DFT results

According to r²SCAN+rVV10, a free-standing (100) film of 6 cation layers cut from monoclinic (P21/c) ZrO2 (with 2 HF taken up on each face per 28 Å² cell) (remark: not checked against measurements) has an effective coordination number in cation layer 1 (counted from the surface, mean of both faces) of 6.5, an effective coordination number in cation layer 2 (counted from the surface, mean of both faces) of 6.8 and an effective coordination number in cation layer 3 (counted from the surface, mean of both faces) of 6.7.

At the r²SCAN+rVV10 level, an unsupported 8-cation-layer HfO2 (112) slab cleaved from the tetragonal P42/nmc phase (indexed on a 3.6 × 3.6 × 5.2 Å cell, 2×1 cell, bare) (remark: not checked against measurements; it may have no barrier to the lower form; only metastable) shows an effective coordination number in cation layer 1 (counted from the surface, mean of both faces) of 5.3, an effective coordination number in cation layer 2 (counted from the surface, mean of both faces) of 6.1, an effective coordination number in cation layer 3 (counted from the surface, mean of both faces) of 7.1 and an effective coordination number in cation layer 4 (counted from the surface, mean of both faces) of 6.6.

At the r²SCAN+rVV10 level, an m-Hf0.5Zr0.5O2 (-101) slab in vacuum (P21/c, 8 cation layers) (Hf and Zr in alternate planes, with 3 HCl taken up on each face per 35 Å² cell) (remark: not checked against measurements) shows an effective coordination number in cation layer 1 (counted from the surface, mean of both faces) of 6.5, an effective coordination number in cation layer 2 (counted from the surface, mean of both faces) of 6.5, an effective coordination number in cation layer 3 (counted from the surface, mean of both faces) of 6.6 and an effective coordination number in cation layer 4 (counted from the surface, mean of both faces) of 6.7.